Computed values

clean Ru(0001) versus OH/NH-terminated β-Si3N4(0001) (6.0 and 6.0 nm⁻², respectively), initial uptake of tricarbonyl(trimethylenemethane)ruthenium with no inhibitor, under 10 Pa of precursor; transition-state theory on rev-vdW-DF2//r2SCAN+rVV10 (no better than guessing on published processes) (remark: this method missed its lab check on sticking probabilities; first steps on ideal surfaces, not a film's selectivity; the limits are for a further step that takes 1 s or no time; the slab has a lower form; this approach missed its lab check on selectivity; uptake on Ru(0001) may be too high; uptake on hydroxylated Si3N4 may be too low); lower limit of log10 of the uptake rate on Ru(0001) over that on hydroxylated Si3N4 (250 °C): 13.0; lower limit of log10 of the uptake rate on Ru(0001) over that on hydroxylated Si3N4 (350 °C): 11.6; upper limit of log10 of the uptake rate on Ru(0001) over that on hydroxylated Si3N4 (250 °C): 15.4; upper limit of log10 of the uptake rate on Ru(0001) over that on hydroxylated Si3N4 (350 °C): 14.6